DFT results

PBE hop and exchange barriers with kinetic Monte Carlo run on Pd(100) strained by −2% and exposed to Cu at a flux of 0.2 ML/s at 340 K finished: atoms embedded in the seed layer by exchange = 0.0 %
PBE hop and exchange barriers with kinetic Monte Carlo run on Cu on Rh(100), at 280 K and 0.001 ML/s finished: atoms embedded in the seed layer by exchange = 0.0 %
PBE hop and exchange barriers with kinetic Monte Carlo run on Pd(100) homoepitaxy at 325 K and a deposition rate of 0.02 ML/s finished: atoms embedded in the seed layer by exchange = 0.0 %
PBE hop and exchange barriers with kinetic Monte Carlo run on Pd on Rh(100), at 418 K and 0.02 ML/s finished: atoms embedded in the seed layer by exchange = 0.0 %